Calculated properties

zinc-blende gallium monoarsenide, Mn substitutional on Ga, charge -1, spin 5/2, about Td symmetry, nucleus: As with 4 Ga at 2.45 to 2.46 Å, 10.13 Å from the atom with the most spin, mean of 12 alike | r²SCAN on HSE06 geometries | ⁷⁵As NQCC: -3.27 MHz | site spin magnetisation (Voronoi-cell integration): 0.002 electrons